Crystal	Symmetry	Case	Theory	Remark	Result
(0 0 1) NiCo surface	#62	d_slab = 9.9 Å	r²SCAN	doubtful	density of states within about 0.2 eV of the Fermi level 0.925 states/eV per atom; spin polarisation near the Fermi level -56.04 %
Ta3Mo	C2/m	-	PBEsol	-	density of states within about 0.2 eV of the Fermi level 0.981 states/eV per atom
(1 1 0) Al2Fe3B2 surface	#65	d_slab = 14.2 Å	optB88-vdW	-	density of states within about 0.2 eV of the Fermi level 0.663 states/eV per atom; spin polarisation near the Fermi level 0.11 %; largest spin moment on one atom 1.413 μB
(1 0 1) Co2MoTi3 surface	#123	d_slab = 8.6 Å	HSE06	-	density of states within about 0.2 eV of the Fermi level 0.539 states/eV per atom
(1 1 0) InMg2Ba6 surface	#69	d_slab = 11.2 Å	r²SCAN	-	density of states within about 0.2 eV of the Fermi level 0.981 states/eV per atom
(1 0 1) Ru3HfSc2 surface	#123	d_slab = 6.0 Å	rev-vdW-DF2	-	density of states within about 0.2 eV of the Fermi level 0.634 states/eV per atom
Pt2TaSSe5	#8	two-dimensional (2D) nanosheet, 2 monolayers	optB86b-vdW	-	density of states within about 0.2 eV of the Fermi level 0.466 states/eV per atom
(1 1 0) Zr3GeO surface	#63	d_slab = 6.7 Å	vdW-DF2	-	density of states within about 0.2 eV of the Fermi level 0.945 states/eV per atom